First-principles data

formula	space group	system	theory	remark	result
tetragonal BaSnF4	-	F-site vacancy (V_F), 2c (0.25, 0.25, 0.81)	r2SCAN+rVV10 with HSE06 band edges	-	number of unpaired electrons per defect of charge +1 0.00; number of unpaired electrons per defect of charge 0 1; number of unpaired electrons per defect of charge -1 0.00
tetragonal K4Ru2OCl10	I4/mmm	H at an interstitial site (H_i)	r2SCAN+rVV10 with HSE06 band edges	further charges may be stable	number of unpaired electrons per defect of charge +1 4
chalcopyrite CdSiAs2	-	Si self-interstitial (Si_i)	r2SCAN with HSE06 band edges	-	number of unpaired electrons per defect of charge +2 0.00; number of unpaired electrons per defect of charge +1 1; number of unpaired electrons per defect of charge 0 0.00
InBr3	R-3	interstitial Li	r2SCAN+rVV10 with HSE06 band edges	further charges may be stable	number of unpaired electrons per defect of charge +1 0.00; number of unpaired electrons per defect of charge 0 1